Computed values

## Al6Te2SSe3, 2D form
PBE+D3(BJ) results
remark: doubtful: it includes the strain energy of another functional's geometry
ΔE_mix vs. isostructural 2D Al2TeSe and 2D Al2SSe: -10.94 meV atom⁻¹

## Al6TeS2Se3, 2D form
PET-MAD-S 1.6+D3(BJ) (machine-learned potential) results
remark: doubtful: the cell and its end members may not have kept one structure
ΔE_mix vs. isostructural 2D Al2TeSe and 2D Al2SSe: -10.1 meV atom⁻¹